Computed values

| Crystal | Functional | Equilibrium interfacial distance d_0 [angstrom] |
|---|---|---|
| W(110)/CaTiO3(001) interface | r2SCAN+rVV10 | 1.43 |